Computed values

| crystal | symmetry | case | method | remark | result | measured |
|---|---|---|---|---|---|---|
| CaFe2As2O8 | #1 | - | PBE+U | - | largest spin moment on one atom 3.740 μB | - |
| CoTa2O6 | P42/mnm | spins ferromagnetic | DFT-PBEsol | - | largest spin moment on one atom 2.548 μB | - |
| Fe3GeS4O | #187 | - | DFT-HSE06 | - | largest spin moment on one atom 3.566 μB | - |
| WMo2ReS8 | P3m1 | +2.4% biaxial strain in the (0001) plane | PBE+D3(BJ) | - | largest spin moment on one atom 0.431 μB; energy relative to the unstrained cell 11.28 meV/atom; mean in-plane stress, positive in tension 4.729 GPa | - |
| Ca2CuFe2O5 | #65 | - | PBE+U | - | largest spin moment on one atom 3.690 μB | - |
| Hg3FeO3F3 | #1 | - | PBE+U | - | largest spin moment on one atom 4.280 μB | - |
| Ca2CdCrO5 | Cc | - | PBE+U | - | largest spin moment on one atom 2.120 μB | - |
| LiCuO2 | R-3m | - | DFT-PBEsol | not the ground state | largest spin moment on one atom 0.927 μB | - |
| cubic perovskite potassium nickel trifluoride | - | (001) plane strained biaxially by +1.5% | vdW-DF-cx | - | largest spin moment on one atom 1.551 μB | unstrained KNiF3 (cubic, Pm-3m): ordered moment 2.2 μB (for Ni, 4.2 K) |
| Ba4Co2In2O9 | #69 | - | DFT-r2SCAN | - | largest spin moment on one atom 2.450 μB | - |
| ScNi2VO6 | #11 | - | PBE+U | - | largest spin moment on one atom 1.780 μB | - |
| CdMnTe2 | #65 | (100) plane strained biaxially by +1% | DFT-PBEsol | - | largest spin moment on one atom 4.425 μB | - |
| K2VTa6O18 | #12 | - | PBE+U | - | largest spin moment on one atom 0.980 μB | - |
| iron diselenide | #194 | - | DFT-HSE06 | - | largest spin moment on one atom 2.719 μB | - |
| MnNiCl4 | #65 | - | DFT-r2SCAN | - | largest spin moment on one atom 4.459 μB | - |
| La2NiSnO6 | #123 | - | DFT-PBEsol | doubtful | largest spin moment on one atom 0.547 μB | - |